Calculated properties

Q: What does r2SCAN on HSE06 geometries give for an Au atom occupying a Si lattice site in 3C-SiC in #216 (3C polytype, charge +1, spin 1, about C1 symmetry, nucleus: C with 3 Si at 1.86 to 1.89 Å and 1 Au at 2.11 Å, 3.46 Å from the atom with the most spin) (remark: the ground state is unsure)?
A: The local spin population from Voronoi analysis is 0.319 electrons.

Q: What does HSE06-D3(BJ)//r2SCAN+rVV10 give for the reaction O-Cu(hfac)* + N2H4 → O-Cu(NHNH2)* + Hhfac (co-reactant's ligand exchange; following O-H* + Cu(hfac)2 → O-Cu(hfac)* + Hhfac; the grafted Cu is bonded to one O of the surface) on hydroxylated (101) surface of α-cristobalite SiO2, 4.9 OH nm⁻², all single silanols (1.63 nm² cell) (remark: not checked against measurements)?
A: The energy of adsorption before reaction, with negative values for bound states is -1.55 eV, the reaction energy with both reactants and products at infinite separation is 0.37 eV, the ΔE_rxn from the separated reactants to the separated products, at the most favourable site found is 0.22 eV, the reaction energy ΔE, separated reactants → adsorbed products (before desorption) is 0.26 eV and the ΔE_des of the gaseous product is 0.12 eV.

Task: estimate the RPBE//rev-vdW-DF2 result for SiH4* + Br* → SiH3* + HBr* on Mo/Si-terminated tetragonal MoSi2(110) (remark: not checked against measurements).
Answer: reaction energy E_rxn, non-interacting separate adsorbates 1.20 eV

Q: What does harmonic transition-state theory on optB88-vdW//rev-vdW-DF2 give for the reaction Pt(CH2CHCH2)2* → Pt(CH2CHCH2)* + CH2CHCH2* on Si-terminated PtSi(011) (axes b < a < c) precovered with 17.7 Pt per nm² (1.58 nm² cell) (remark: the same calculation in rev-vdW-DF2 missed its lab check on clean surfaces' barriers; the surface itself rearranges; may be too fast, as any rise to the separated fragments isn't counted)?
A: The log10(kf/s⁻¹) at 200 °C is 11.1, the log10(kf/s⁻¹) at 300 °C is 11.4, the log10(kf/s⁻¹) at 400 °C is 11.6 and the log10 of the fraction of gas-phase collisions with the surface that lead to reaction at 300 °C is 0.0.

Task: estimate the detailed balance with unit sticking on r2SCAN+rVV10//rev-vdW-DF2 result for Ru(acac)3 adsorbed on Al/Ru-terminated RuAl(110) (acac: acetylacetonate) (remark: the same calculation in rev-vdW-DF2 missed its lab check on binding energies; the slab's lower magnetic state isn't used).
Answer: log10 of the thermal desorption rate constant k_des in s⁻¹ at 200 °C -24.6, log10 of the thermal desorption rate constant k_des in s⁻¹ at 300 °C -16.4 and log10 of the thermal desorption rate constant k_des in s⁻¹ at 400 °C -10.6

Task: estimate the DD-PBE0 on HSE06 geometries result for the W interstitial in alpha-Al2O3 in #167 (charge +2, spin 1, about S6 symmetry, nucleus: O with 4 Al at 1.89 to 2.17 Å and 1 W at 2.08 Å, 2.08 Å from the atom with the most spin, mean of 6 alike).
Answer: isotropic part of the ¹⁷O hyperfine tensor 0.23 MHz, uniaxial hyperfine constant b of the oxygen-17 nucleus (A∥ = a + 2b) 2.66 MHz, ¹⁷O quadrupole coupling constant 1.45 MHz and local spin population from Voronoi analysis 0.076 electrons

Q: What does RPBE give for In at the Σ5 (310)[001] symmetric tilt grain boundary in fcc Rh (one solute atom per 0.91 nm²) (remark: the same calculation in r2SCAN missed its lab check)?
A: The ΔE_seg for the most stable segregation site, bulk Rh substitutional reference (negative = attractive) is -0.68 eV.

Task: estimate the r2SCAN+rVV10//rev-vdW-DF2 result for adsorbed NH2NH on Mo(321) (cyclopentadienyl precoverage 2.4 nm⁻²) (1.67 nm² cell) (remark: the same calculation in rev-vdW-DF2 missed its lab check on clean surfaces; the layer has a lower arrangement that the search missed; the clean surface's cell may differ in width).
Answer: E_ads − E_ads(clean surface), positive if weaker 0.59 eV